Simulation summary

According to DFT (r2SCAN), amorphous Si77P23 oxide (remark: a learned potential made the glass) has a static dielectric constant of 4.09.
According to DFT (r2SCAN), amorphous Zn0.35In0.33Ga0.32O1.325 (remark: a learned potential made the glass) has a static dielectric constant of 13.5.
At the DFT (r2SCAN) level, amorphous Te53Sb17In16Ge14 (remark: a learned potential made the glass) shows a static dielectric constant of 28.3.
At the DFT (r2SCAN) level, amorphous In0.92Sn0.08O1.54 (remark: a learned potential made the glass) shows a static dielectric constant of 15.4.
At the DFT (r2SCAN) level, amorphous Si52Ca29P19 oxide (remark: a learned potential made the glass) shows a static dielectric constant of 6.85.
At the DFT (r2SCAN) level, amorphous Nb2O5-SiO2-TeO2 (molar ratio 43.9:41.7:14.4) (remark: a learned potential made the glass) shows a static dielectric constant of 14.6.
According to DFT (r2SCAN), amorphous BaO-doped ZrO2 (21 mol% BaO) (remark: a learned potential made the glass) has a static dielectric constant of 19.1.
At the DFT (r2SCAN) level, amorphous Al2O3-B2O3-TiO2 (molar ratio 47.3:31.2:21.4) (remark: a learned potential made the glass) shows a static dielectric constant of 8.00.
At the DFT (r2SCAN) level, amorphous Se63As37 (remark: a learned potential made the glass) shows a static dielectric constant of 10.2.
At the DFT (r2SCAN) level, amorphous Zn64Ga36 oxide (remark: a learned potential made the glass) shows a static dielectric constant of 12.3.
According to DFT (r2SCAN), amorphous Te40Ge33Se27 (remark: a learned potential made the glass) has a static dielectric constant of 17.6.
At the DFT (r2SCAN) level, amorphous In0.5Ga0.45Zn0.05O1.475 (remark: a learned potential made the glass) shows a static dielectric constant of 14.0.
At the DFT (r2SCAN) level, amorphous Si70Ba20Y10 oxynitride with 16% N (remark: a learned potential made the glass) shows a static dielectric constant of 8.70.
According to DFT (r2SCAN), amorphous Al0.83Hf0.17O0.74N0.56 (remark: a learned potential made the glass) has a static dielectric constant of 11.4.
According to DFT (r2SCAN), amorphous In0.59Sn0.21Zn0.2O1.505 (remark: a learned potential made the glass) has a static dielectric constant of 15.1.
According to DFT (r2SCAN), amorphous Si0.32N0.4H0.28 (ρ = 2.031 g/cm³) (remark: a learned potential made the glass) has a static dielectric constant of 5.21.
According to DFT (r2SCAN), Zr0.7Y0.21Hf0.09O1.676N0.146 glass (remark: a learned potential made the glass) has a static dielectric constant of 23.9.
At the DFT (r2SCAN) level, amorphous SiO2-La2O3-TiO2-B2O3 (molar ratio 67.1:9.2:17.3:6.4) (remark: a learned potential made the glass) shows a static dielectric constant of 8.22.
At the DFT (r2SCAN) level, amorphous Al2O3-P2O5 (molar ratio 71:29) (remark: a learned potential made the glass) shows a static dielectric constant of 6.40.
According to DFT (r2SCAN), amorphous Si47N26B16C11 at 2.808 g/cm³ (remark: a learned potential made the glass) has a static dielectric constant of 14.9.
According to DFT (r2SCAN), amorphous Si0.53Mg0.47O0.57N0.64 (remark: a learned potential made the glass) has a static dielectric constant of 9.74.
At the DFT (r2SCAN) level, amorphous Se53Sb33Ge14 (remark: a learned potential made the glass) shows a static dielectric constant of 22.1.
At the DFT (r2SCAN) level, amorphous HfO2-ZrO2-TeO2 (17 mol% TeO2 and 9 mol% ZrO2, balance HfO2) (remark: a learned potential made the glass) shows a static dielectric constant of 18.9.
According to DFT (r2SCAN), amorphous TiO2-Al2O3-Ta2O5 (molar ratio 61.1:25.7:13.2) (remark: a learned potential made the glass) has a static dielectric constant of 17.9.
According to DFT (r2SCAN), amorphous Ta2O5-Bi2O3-TeO2 (molar ratio 24:9.3:66.7) (remark: a learned potential made the glass) has a static dielectric constant of 25.2.
According to DFT (r2SCAN), amorphous SiO2-P2O5-La2O3-CaO (molar ratio 64.2:16:7.4:12.3) (remark: a learned potential made the glass) has a static dielectric constant of 6.52.
According to DFT (r2SCAN), amorphous Si0.56Ba0.31Al0.13O1.31N0.21 (remark: a learned potential made the glass) has a static dielectric constant of 10.0.
At the DFT (r2SCAN) level, amorphous SiO2-B2O3-Al2O3-La2O3 (molar ratio 58.2:17:12.8:12.1) (remark: a learned potential made the glass) shows a static dielectric constant of 7.11.
At the DFT (r2SCAN) level, amorphous HfO2-SiO2 (27 mol% SiO2, balance HfO2) (remark: a learned potential made the glass) shows a static dielectric constant of 14.1.
At the DFT (r2SCAN) level, amorphous B2O3-MgO-Al2O3 (molar ratio 26.5:52.9:20.6) (remark: a learned potential made the glass) shows a static dielectric constant of 7.37.
According to DFT (r2SCAN), amorphous ZrO2-SiO2-HfO2-Ta2O5 (molar ratio 42.7:29.2:24:4.2) (remark: a learned potential made the glass) has a static dielectric constant of 13.4.
According to DFT (r2SCAN), amorphous In0.54Sn0.25Zn0.21O1.52 (remark: a learned potential made the glass) has a static dielectric constant of 14.8.